DFT results

crystal	case	method	result
180° polarization domain wall on the (010) plane of orthorhombic Hf0.5Zr0.5O2 (space group No. 29, Pca2_1)	with the tetragonal pattern reversed and the polar layers in register, which is locally Pbca, cations ordered in planes that alternate along c, at +2% biaxial strain across the polar axis	r2SCAN+rVV10	average hafnium bond length within a domain 2.164 angstrom; average zirconium bond length within a domain 2.180 angstrom; mean bond length of Hf at the wall 2.161 angstrom; mean bond length of Zr at the wall 2.176 angstrom; d_mean(Hf) at the domain-wall-motion transition state 2.174 angstrom; d_mean(Zr) at the domain-wall-motion transition state 2.178 angstrom
180° polarization domain wall on the (010) plane of orthorhombic HfO2 (space group No. 29, Pca2_1)	Pbca-like wall (tetragonal pattern reversed, polar layers in register), +1% biaxial strain across the polar axis	r2SCAN+rVV10	average hafnium bond length within a domain 2.153 angstrom; mean bond length of Hf at the wall 2.151 angstrom; d_mean(Hf) at the domain-wall-motion transition state 2.181 angstrom